Calculated properties

Within r²SCAN, BeB$_{11}$C$_{3}$ [Cm, #8] is found to have a net moment of 0.00 μB/atom.
Within r²SCAN+U, the calcium iron oxide Ca$_{2}$FeO$_{4}$ [P2$_{1}$/c, #14] is found to have a volume of 12.1 Å³/atom.
Within r²SCAN, Li7PH4 [I4/mmm] is found to have a computed least direct gap of 2.62 eV.
the bismuth vanadium oxide Bi$_{2}$VO$_{5}$ [I4mm, #107] was studied in r²SCAN+U+rVV10, where its largest atomic moment equals 0.70 μB, its magnetisation equals 0.00 T and its lead of parallel spins over the best other order equals -25 meV per magnetic atom.
Within r²SCAN+U, the rubidium cobalt palladium fluoride Rb$_{2}$CoPdF$_{6}$ [C2/m, #12] is found to have a largest atomic moment of 2.63 μB and a magnetisation of 0.15 T.
the potassium manganese vanadium sulfide K$_{2}$Mn$_{2}$VS$_{4}$ [Ibam, #72] was studied in r²SCAN+rVV10, where its energy of formation equals -1.24 eV/atom.
RaAg$_{2}$SiSe$_{4}$ [I222, #23] was studied in r²SCAN+rVV10, where its energy of formation equals -0.90 eV/atom.
Ge2SeS3 [Pc] was studied in r²SCAN, where its energy of formation equals -0.35 eV/atom.